Calculated properties

- CaAg4Sb2 (R-3m): N12-SX calculated Eg 0.00 eV
- GeS₂ (Fdd2), +0.8% uniaxial strain along [010]: hybrid DFT (HSE06) calculated Eg^dir 3.626 eV, E(ε) − E(0) 0.309 meV per atom, tension-positive uniaxial stress 0.429 GPa
- AgSeO₄ (P1̄): OFR2 average volume per atom 15.0 Å³/atom
- Mg-Lu-Y compound MgLuY (I4mm): BEEF-vdW average volume per atom 28.2 Å³/atom
- GaTi₄O₂S (P6̄m2): DFT-PBEsol density of states N(E) averaged over approximately EF ± 0.2 eV 0.751 states/eV per atom, VRH shear modulus G 86.60 GPa, Hill Young's modulus EH 223.5 GPa, C11 259.8 GPa, C12 107.1 GPa, C13 147.9 GPa
- ScHfZr₂N (scandium hafnium zirconium nitride) (P4/mmm): DFT (r2SCAN) lattice constant a 4.614 Å, c-axis length 4.423 Å, volumetric mass density 7.405 g/cm3, mean nearest-neighbor separation 2.447 Å
- BaSn2Te3 (C2/c): DFT-PBEsol E_f -0.66 eV/atom
- Y₂RuSi (yttrium ruthenium silicide) (P4/mmm): DFT-PBEsol elastic Debye temperature θD 311.2 K
- Rb₂TeBr₄I₂ (I4/m): DFT-PBEsol C13 8.83 GPa, C33 19.13 GPa, C44 4.80 GPa, ν_VRH 0.315, speed of sound (longitudinal, polycrystalline) 1.966 km s⁻¹, polycrystalline transverse sound velocity 1.021 km s⁻¹
- W-Mn-Cr compound W₂MnCr₃ (Amm2): AM05 density of states N(E) averaged over approximately EF ± 0.2 eV 0.976 states/eV per atom
- CdAlAsSe (R3m): B3PW91 calculated Eg^dir 2.267 eV
- HfZr2C2 (C2/m): DFT (r2SCAN) lattice constant a 5.751 Å, b-axis length 9.904 Å, c-axis length 3.317 Å, volumetric mass density 8.283 g/cm3, mean nearest-neighbor separation 2.283 Å, average distance d_avg from C to the 6 nearest atoms 2.317 Å